Calculated properties

With r2SCAN+rVV10, we obtain for the reaction Si-C + CH3OH → Si-OCH3 + H-C of one molecule with one Si-C bond in hydrogenated amorphous silicon-carbon alloy (a-SiC:H) with 42 at.% H (model composition Si$_{40}$C$_{44}$H$_{60}$) (at one 1.91 Å bond picked for a low transition state, with the attacked Si bonded to 1 H and 3 C, and the leaving C to 1 H and 3 Si at angles of 101°, 103° and 131° to the bond, in the product) (remark: the glass is a bond-switching model) a distance from the attacked Si to the leaving C of 3.51 Å, a distance from the attacked Si to the molecule's O of 1.66 Å, a distance from the molecule's O to the transferred H of 2.47 Å and a distance from the leaving C to the transferred H of 1.09 Å.